Calculated properties

Ce-doped tetragonal HfO₂ (P42/nmc) with 9.38% of the cation sites substituted, fully relaxed Hf₂₉Ce₃O₆₄ supercell, one special quasi-random structure | HSE06 on r2SCAN+rVV10 geometries (remark: not checked against measurements) | highest filled level relative to the polar Pca21 phase's (aligned at the anions) -0.19 eV | lowest empty level relative to the polar Pca21 phase's (aligned at the anions) -0.04 eV
antipolar orthorhombic (Pbca) HfO2 with Si on 6.25% of the cation sites, with the dopants filling adjacent cation planes in turn, normal to the polar phase's c axis, no applied stress or strain, modeled with a Hf₃₀Si₂O₆₄ cell | HSE06 on r2SCAN+rVV10 geometries (remark: not checked against measurements) | highest filled level relative to the polar Pca21 phase's (aligned at the anions) 0.01 eV | lowest empty level relative to the polar Pca21 phase's (aligned at the anions) -0.23 eV
lanthanum and niobium co-doped ZrO₂, antipolar orthorhombic phase (Pbca), at 3.12% and 3.12% of cation sites, respectively, fully relaxed Zr₃₀LaNbO₆₄ supercell, one special quasi-random structure | HSE06 on r2SCAN+rVV10 geometries (remark: not checked against measurements) | highest filled level relative to the polar Pca21 phase's (aligned at the anions) -0.06 eV | lowest empty level relative to the polar Pca21 phase's (aligned at the anions) -0.03 eV
monoclinic P21/c ZrO₂ doped with 3.12% Ti on the cation sites, fully relaxed Zr₃₁TiO₆₄ supercell, one special quasi-random structure | HSE06 on r2SCAN+rVV10 geometries (remark: not checked against measurements) | highest filled level relative to the polar Pca21 phase's (aligned at the anions) 0.00 eV | lowest empty level relative to the polar Pca21 phase's (aligned at the anions) -0.02 eV
tetragonal (P42/nmc) HfO2 with Y on 3.12% of the cation sites, Gd on 3.12% of the cation sites and compensating vacancies on 1.56% of the O sites, stress-free, one quasi-random Hf30YGdO63 cell | HSE06 on r2SCAN+rVV10 geometries (remark: not checked against measurements; 4f levels left out) | highest filled level relative to the polar Pca21 phase's (aligned at the anions) -0.10 eV | lowest empty level relative to the polar Pca21 phase's (aligned at the anions) 1.1 eV
monoclinic P21/c ZrO₂ doped with 9.38% Ce on the cation sites, fully relaxed Zr₂₉Ce₃O₆₄ supercell, one special quasi-random structure | HSE06 on r2SCAN+rVV10 geometries (remark: not checked against measurements) | highest filled level relative to the polar Pca21 phase's (aligned at the anions) -0.03 eV | lowest empty level relative to the polar Pca21 phase's (aligned at the anions) 0.10 eV
monoclinic (P21/c) HfO2 with Al on 12.5% of the cation sites and compensating vacancies on 3.12% of the O sites, stress-free, one quasi-random Hf28Al4O62 cell | HSE06 on r2SCAN+rVV10 geometries (remark: not checked against measurements; a more distorted form of the stress-free polar phase is lower) | highest filled level relative to the polar Pca21 phase's (aligned at the anions) 0.03 eV | lowest empty level relative to the polar Pca21 phase's (aligned at the anions) 0.07 eV
Fe:Hf₀.₅Zr₀.₅O₂ in the antipolar Pbca phase, 12.5 cation% Fe, with compensating V_O on 3.12% of O sites, fully relaxed Hf₁₄Zr₁₄Fe₄O₆₂ supercell, one special quasi-random structure | HSE06 on r2SCAN+rVV10 geometries (remark: not checked against measurements) | highest filled level relative to the polar Pca21 phase's (aligned at the anions) -0.22 eV | lowest empty level relative to the polar Pca21 phase's (aligned at the anions) 0.03 eV
tetragonal (P42/nmc) HfO₂ co-doped with Al on 3.12% and Gd on 3.12% of the cation sites, with compensating vacancies on 1.56% of the O sites, fully relaxed Hf₃₀AlGdO₆₃ supercell, one special quasi-random structure | HSE06 on r2SCAN+rVV10 geometries (remark: not checked against measurements; the tetragonal cell is distorted, and is tetragonal only on average; 4f levels left out) | highest filled level relative to the polar Pca21 phase's (aligned at the anions) -0.07 eV | lowest empty level relative to the polar Pca21 phase's (aligned at the anions) 0.64 eV
monoclinic HfO₂, space group P21/c, doped with aluminum (18.8% of cation sites) and containing 4.69% compensating oxygen vacancies, fully relaxed Hf₂₆Al₆O₆₁ supercell, one special quasi-random structure | HSE06 on r2SCAN+rVV10 geometries (remark: not checked against measurements; the polar phase is strongly distorted) | highest filled level relative to the polar Pca21 phase's (aligned at the anions) 0.05 eV | lowest empty level relative to the polar Pca21 phase's (aligned at the anions) 0.13 eV
Sm-doped tetragonal (P42/nmc) ZrO₂ with Sm on 18.8% of cation sites and compensating vacancies on 4.69% of O sites, fully relaxed Zr₂₆Sm₆O₆₁ supercell, one special quasi-random structure | HSE06 on r2SCAN+rVV10 geometries (remark: not checked against measurements; the polar phase is strongly distorted; the tetragonal cell is distorted, and is tetragonal only on average; nearer to cubic than to tetragonal; 4f levels left out) | highest filled level relative to the polar Pca21 phase's (aligned at the anions) 0.02 eV | lowest empty level relative to the polar Pca21 phase's (aligned at the anions) 0.32 eV
antipolar Pbca ZrO₂ with a cation-site Si fraction of 6.25% and an uncompensated O-site vacancy fraction of 1.56%, fully relaxed Zr₃₀Si₂O₆₃ supercell, one special quasi-random structure | HSE06 on r2SCAN+rVV10 geometries (remark: not checked against measurements) | highest filled level relative to the polar Pca21 phase's (aligned at the anions) -0.90 eV | lowest empty level relative to the polar Pca21 phase's (aligned at the anions) -0.18 eV
tetragonal (P42/nmc) ZrO2 with Ga on 3.12% of the cation sites and F on 1.56% of the anion sites, stress-free, one quasi-random Zr31GaO63F cell | HSE06 on r2SCAN+rVV10 geometries (remark: not checked against measurements) | highest filled level relative to the polar Pca21 phase's (aligned at the anions) -0.17 eV | lowest empty level relative to the polar Pca21 phase's (aligned at the anions) 0.03 eV
monoclinic (P21/c) ZrO2 with Sc on 12.5% of the cation sites and Nb on 12.5% of the cation sites, stress-free, one quasi-random Zr24Sc4Nb4O64 cell | HSE06 on r2SCAN+rVV10 geometries (remark: not checked against measurements) | highest filled level relative to the polar Pca21 phase's (aligned at the anions) -0.01 eV | lowest empty level relative to the polar Pca21 phase's (aligned at the anions) -0.21 eV
HfO₂ in the antipolar Pbca phase with Mo substituting on 6.25% of cation sites and cation vacancies on 3.12% of cation sites compensating the charge, fully relaxed Hf₂₉Mo₂O₆₄ supercell, one special quasi-random structure | HSE06 on r2SCAN+rVV10 geometries (remark: not checked against measurements) | highest filled level relative to the polar Pca21 phase's (aligned at the anions) -0.17 eV | lowest empty level relative to the polar Pca21 phase's (aligned at the anions) -0.04 eV
tetragonal (P42/nmc) HfO₂ co-doped with Gd on 6.25% and Ce on 3.12% of the cation sites, with compensating vacancies on 1.56% of the O sites, fully relaxed Hf₂₉Gd₂CeO₆₃ supercell, one special quasi-random structure | HSE06 on r2SCAN+rVV10 geometries (remark: not checked against measurements; 4f levels left out) | highest filled level relative to the polar Pca21 phase's (aligned at the anions) -0.10 eV | lowest empty level relative to the polar Pca21 phase's (aligned at the anions) 0.27 eV
Ti:HfO₂ in the antipolar Pbca phase, 3.12 cation% Ti, fully relaxed Hf₃₁TiO₆₄ supercell, one special quasi-random structure | HSE06 on r2SCAN+rVV10 geometries (remark: not checked against measurements) | highest filled level relative to the polar Pca21 phase's (aligned at the anions) -0.12 eV | lowest empty level relative to the polar Pca21 phase's (aligned at the anions) -0.05 eV
monoclinic HfO₂, space group P21/c, doped with manganese (6.25% of cation sites) and containing 3.12% compensating oxygen vacancies, fully relaxed Hf₃₀Mn₂O₆₂ supercell, one special quasi-random structure | HSE06 on r2SCAN+rVV10 geometries (remark: not checked against measurements) | highest filled level relative to the polar Pca21 phase's (aligned at the anions) 0.22 eV | lowest empty level relative to the polar Pca21 phase's (aligned at the anions) 0.00 eV
monoclinic Hf₀.₇₅Zr₀.₂₅O₂ (P21/c) with uncompensated O vacancies on 3.12% of O sites, fully relaxed Hf₂₄Zr₈O₆₂ supercell, one special quasi-random structure | HSE06 on r2SCAN+rVV10 geometries (remark: not checked against measurements) | highest filled level relative to the polar Pca21 phase's (aligned at the anions) 0.42 eV | lowest empty level relative to the polar Pca21 phase's (aligned at the anions) 0.06 eV
non-polar orthorhombic (Pbcn) HfO2 with Zr on 50% of the cation sites, with the dopants filling adjacent cation planes in turn, normal to the polar phase's b axis, no applied stress or strain, modeled with a Hf₁₆Zr₁₆O₆₄ cell | HSE06 on r2SCAN+rVV10 geometries (remark: not checked against measurements) | highest filled level relative to the polar Pca21 phase's (aligned at the anions) -0.42 eV | lowest empty level relative to the polar Pca21 phase's (aligned at the anions) 0.11 eV
m-ZrO₂ (space group P21/c) with substitutional Gd at 6.25% and Ti at 3.12% of cation sites plus charge-compensating vacancies at 1.56% of O sites, fully relaxed Zr₂₉Gd₂TiO₆₃ supercell, one special quasi-random structure | HSE06 on r2SCAN+rVV10 geometries (remark: not checked against measurements; 4f levels left out) | highest filled level relative to the polar Pca21 phase's (aligned at the anions) -0.01 eV | lowest empty level relative to the polar Pca21 phase's (aligned at the anions) -0.01 eV
HfO₂, antipolar o-phase (Pbca), Sc on 6.25% of cation sites, 1.56% of O sites vacant for charge compensation and another 1.56% of O sites vacant without compensation, fully relaxed Hf₃₀Sc₂O₆₂ supercell, one special quasi-random structure | HSE06 on r2SCAN+rVV10 geometries (remark: not checked against measurements) | highest filled level relative to the polar Pca21 phase's (aligned at the anions) 0.23 eV | lowest empty level relative to the polar Pca21 phase's (aligned at the anions) -0.06 eV
antipolar orthorhombic (Pbca) HfO2 with Zr on 25% of the cation sites, with the dopants filling adjacent cation planes in turn, normal to the polar phase's c axis, stress-free, Hf24Zr8O64 cell | HSE06 on r2SCAN+rVV10 geometries (remark: not checked against measurements) | highest filled level relative to the polar Pca21 phase's (aligned at the anions) -0.12 eV | lowest empty level relative to the polar Pca21 phase's (aligned at the anions) -0.14 eV
La:Hf₀.₅Zr₀.₅O₂ in the antipolar Pbca phase, 6.25 cation% La, with compensating V_O on 1.56% of O sites, fully relaxed Hf₁₅Zr₁₅La₂O₆₃ supercell, one special quasi-random structure | HSE06 on r2SCAN+rVV10 geometries (remark: not checked against measurements) | highest filled level relative to the polar Pca21 phase's (aligned at the anions) -0.03 eV | lowest empty level relative to the polar Pca21 phase's (aligned at the anions) 0.08 eV
monoclinic ZrO₂, space group P21/c, doped with magnesium (6.25% of cation sites) and containing 3.12% compensating oxygen vacancies, fully relaxed Zr₃₀Mg₂O₆₂ supercell, one special quasi-random structure | HSE06 on r2SCAN+rVV10 geometries (remark: not checked against measurements) | highest filled level relative to the polar Pca21 phase's (aligned at the anions) -0.11 eV | lowest empty level relative to the polar Pca21 phase's (aligned at the anions) -0.20 eV
monoclinic HfO₂, space group P21/c, doped with nickel (3.12% of cation sites) and containing 1.56% compensating oxygen vacancies, fully relaxed Hf₃₁NiO₆₃ supercell, one special quasi-random structure | HSE06 on r2SCAN+rVV10 geometries (remark: not checked against measurements) | highest filled level relative to the polar Pca21 phase's (aligned at the anions) -0.14 eV | lowest empty level relative to the polar Pca21 phase's (aligned at the anions) -0.08 eV
monoclinic (P21/c) ZrO2 with Zn on 6.25% of the cation sites and compensating vacancies on 3.12% of the O sites, stress-free, one quasi-random Zr30Zn2O62 cell | HSE06 on r2SCAN+rVV10 geometries (remark: not checked against measurements) | highest filled level relative to the polar Pca21 phase's (aligned at the anions) -0.05 eV | lowest empty level relative to the polar Pca21 phase's (aligned at the anions) -0.17 eV
monoclinic (P21/c) ZrO2 with La on 12.5% of the cation sites, Si on 6.25% of the cation sites and compensating vacancies on 3.12% of the O sites, stress-free, one quasi-random Zr26La4Si2O62 cell | HSE06 on r2SCAN+rVV10 geometries (remark: not checked against measurements; the polar phase is strongly distorted) | highest filled level relative to the polar Pca21 phase's (aligned at the anions) -0.04 eV | lowest empty level relative to the polar Pca21 phase's (aligned at the anions) -0.12 eV
antipolar orthorhombic (Pbca) ZrO2 with Y on 6.25% of the cation sites and compensating vacancies on 1.56% of the O sites, with the dopants filling adjacent cation planes in turn, normal to the polar phase's c axis, stress-free, Zr30Y2O63 cell | HSE06 on r2SCAN+rVV10 geometries (remark: not checked against measurements) | highest filled level relative to the polar Pca21 phase's (aligned at the anions) -0.10 eV | lowest empty level relative to the polar Pca21 phase's (aligned at the anions) -0.34 eV
gallium and tantalum co-doped Hf₀.₅Zr₀.₅O₂, antipolar orthorhombic phase (Pbca), at 6.25% and 6.25% of cation sites, respectively, fully relaxed Hf₁₄Zr₁₄Ga₂Ta₂O₆₄ supercell, one special quasi-random structure | HSE06 on r2SCAN+rVV10 geometries (remark: not checked against measurements) | highest filled level relative to the polar Pca21 phase's (aligned at the anions) -0.08 eV | lowest empty level relative to the polar Pca21 phase's (aligned at the anions) -0.16 eV
monoclinic P21/c HfO₂ doped with 6.25% Te on the cation sites, fully relaxed Hf₃₀Te₂O₆₄ supercell, one special quasi-random structure | HSE06 on r2SCAN+rVV10 geometries (remark: not checked against measurements) | highest filled level relative to the polar Pca21 phase's (aligned at the anions) -0.10 eV | lowest empty level relative to the polar Pca21 phase's (aligned at the anions) -0.24 eV
antipolar Pbca ZrO₂ with a cation-site Sn fraction of 6.25% and an uncompensated O-site vacancy fraction of 3.12%, fully relaxed Zr₃₀Sn₂O₆₂ supercell, one special quasi-random structure | HSE06 on r2SCAN+rVV10 geometries (remark: not checked against measurements) | highest filled level relative to the polar Pca21 phase's (aligned at the anions) -0.05 eV | lowest empty level relative to the polar Pca21 phase's (aligned at the anions) 0.03 eV